{"compound": "monoclinic Hg₂MnF₆", "space_group": "C2/m, No. 12", "method": "r2SCAN+U+rVV10", "V/N [Å3/atom]": 15.3}
{"compound": "trigonal CaMnHf₂Se₆", "space_group": "P312, No. 149", "method": "r2SCAN", "V/N [Å3/atom]": 26.8}
{"compound": "RbKAuBi", "space_group": "Ama2", "method": "r2SCAN+rVV10", "V/N [Å3/atom]": 36.4}
{"compound": "triclinic Hf₃O₅", "space_group": "P1̄, No. 2", "method": "r2SCAN", "V/N [Å3/atom]": 12.2}
{"compound": "monoclinic PdHf₂O₅", "space_group": "P2₁/c, No. 14", "method": "r2SCAN", "V/N [Å3/atom]": 11.7}
{"compound": "orthorhombic WOSe", "space_group": "Imm2, No. 44", "method": "r2SCAN+rVV10", "V/N [Å3/atom]": 16.4}
{"compound": "Zn3Be2SiP2Se4", "space_group": "Cm", "method": "r2SCAN", "V/N [Å3/atom]": 19.7}
{"compound": "rhombohedral molybdenum monoxide (MoO)", "space_group": "R3m, No. 160", "method": "r2SCAN", "V/N [Å3/atom]": 11.5}
{"compound": "Mn(O2)(SO4)·4H2O", "space_group": "C2/c", "method": "r2SCAN+U+rVV10", "V/N [Å3/atom]": 9.1}
{"compound": "rhombohedral Ni₂CuC₂", "space_group": "R3̄m, No. 166", "method": "r2SCAN", "V/N [Å3/atom]": 11.7}
{"compound": "Al6ON3", "space_group": "P3m1", "method": "r2SCAN", "V/N [Å3/atom]": 11.8}
{"compound": "monoclinic Cs₂TlGeTe₄", "space_group": "C2, No. 5", "method": "r2SCAN", "V/N [Å3/atom]": 41.5}